First-principles data

## monoclinic Ga3Te2Se [No. 12], free-standing 2D crystal, 1-layer
PBE+D3(BJ) results
cleavage energy: 0.32 J/m2

## orthorhombic GeS [Pnma], sheet, 3 layers
rev-vdW-DF2 results
cleavage energy: 0.53 J/m2